Simulation summary

crystal	symmetry	system	theory	remark	result
NiZnSn2	P-3m1	under biaxial strain of -1.5% in the (11-20) plane, other dimensions fixed	PET-OMat-S (machine-learned potential)	-	energy relative to the unstrained structure 5.102 meV per atom; average of the two in-plane principal stresses (tension taken as positive) -2.861 GPa
Pb2OFCl	Cmme	+2.4% biaxial strain in the (001) plane, other dimensions held	MACE-MPA-0 (machine-learned potential)	-	energy relative to the unstrained structure 5.261 meV per atom; average of the two in-plane principal stresses (tension taken as positive) 1.476 GPa
Al3PAsSb	P3m1	biaxially strained by -1.5% in the (0001) plane	LAK	-	energy relative to the unstrained structure 5.586 meV per atom; average of the two in-plane principal stresses (tension taken as positive) -2.463 GPa
Ge4SSe2Te	Pm	+4.5% uniaxial strain along [001]	rev-vdW-DF2	-	energy relative to the unstrained structure 4.747 meV per atom; axial stress under uniaxial loading (tensile positive) 1.312 GPa
FeCo2	C2/m	under uniaxial strain of -0.75% in the [001] direction	MEAM (force field)	-	energy relative to the unstrained structure 0.716 meV per atom; axial stress under uniaxial loading (tensile positive) -2.696 GPa
Co2Ni3Si10	Immm	under uniaxial strain of +2.4% in the [010] direction, other dimensions fixed	MACE-MPA-0 (machine-learned potential)	-	energy relative to the unstrained structure 5.272 meV per atom; axial stress under uniaxial loading (tensile positive) 5.165 GPa
nickel(II) oxide (NiO)	R-3m	under uniaxial strain of +2% in the [11-20] direction	PET-OMat-S (machine-learned potential)	-	energy relative to the unstrained structure 2.511 meV per atom; axial stress under uniaxial loading (tensile positive) 4.415 GPa
Mg2AuAg	Fm-3m	-1.5% biaxial strain in the (111) plane	LDA	doubtful	energy relative to the unstrained structure 4.990 meV per atom
Si2GeO6	C222	+2% biaxial strain in the (010) plane, other dimensions held	LDA	-	energy relative to the unstrained structure 9.610 meV per atom; average of the two in-plane principal stresses (tension taken as positive) 5.526 GPa
TiWO5	Pmn2_1	[010]–[001] shear strain: +2.25%	MACE-MPA-0 (machine-learned potential)	-	energy relative to the unstrained structure 1.192 meV per atom; shearing stress 1.236 GPa
HfPdSe4	P2/m	biaxially strained by +2% in the (100) plane	rev-vdW-DF2	-	energy relative to the unstrained structure 5.157 meV per atom; average of the two in-plane principal stresses (tension taken as positive) 1.857 GPa
Li8HfO6	R-3	under biaxial strain of +1.6% in the (0001) plane, other dimensions fixed	AM05	doubtful: it includes the strain energy of another functional's geometry	energy relative to the unstrained structure 1.520 meV per atom